First-principles data

bond scission of adsorbed CHC(O)O that gives CC(O)O* and H* on molybdenum (110) / rev-vdW-DF2 (remark: not checked against measurements) / ΔE of reaction with adsorbates at infinite separation: -0.27 eV
breakdown of CH3C(O)NC already adsorbed on ruthenium (0001) into CH3CO* and CN* / r²SCAN+rVV10//rev-vdW-DF2 (remark: not checked against measurements) / ΔE of reaction with adsorbates at infinite separation: 0.03 eV
bond scission of adsorbed BH2Cl that gives BH2* and Cl* on rhodium (111) / r²SCAN+rVV10//rev-vdW-DF2 (remark: not checked against measurements; the slab's lower magnetic state isn't used) / ΔE of reaction with adsorbates at infinite separation: -0.44 eV
amorphous SiO2 with 4.1 OH per nm², reaction O-H* + Ru(EtCp)2 → O-Ru(EtCp)* + EtCpH (Ru(EtCp)2 = bis(ethylcyclopentadienyl)ruthenium) at a full inhibitor layer of butanoic acid (bound by nPrCOOH + OH* → C4H7O2* + H2O; 3.4 per nm²), less one molecule per cell,, 1.45 nm² cell / ωB97M-V//r²SCAN+rVV10 (remark: not checked against measurements; one patch of a glass that a learned potential made; the slab has a lower form) / ΔE, separated reactants → adsorbed products: 0.51 eV